- Zr2TiNiSi4 in Pm: MACE-MPA-0 (machine-learned potential) lowest optical phonon frequency at Γ (imaginary shown as negative) 91.92 cm^-1
- Ca7MnPt2O12 in R32, rhombohedral: PBE+U ΔEf -2.6 eV per atom
- YAuTi2O6 in Pmn21: GGA-PBEsol harmonic mean of the directional hole effective masses 2.845 mₑ
- TiSnS4 in Cm, monoclinic, -3% biaxial strain in (100), no Poisson relaxation: r2SCAN+D3(BJ) calculated minimum direct band gap 0.800 eV
- Li2Ca2Mg2O5 in P-3m1, trigonal, same cell size and shape as Li2Sr2Mg2O5: GGA-PBE (remark: without LO-TO splitting) highest optical phonon frequency at Γ 549 cm^-1
- Ti8Mo4CN3 in P-3m1, at 8 GPa: revPBE near-Fermi-level density of states (DOS, window half-width ≈ 0.4 eV) 0.852 states/eV per atom
- Mg2MnVF10 in P2_1/c, monoclinic: r²SCAN maximum local spin moment 3.790 μ_B
- D022 TiAl3: GGA-PBEsol V/N 16 A^3/atom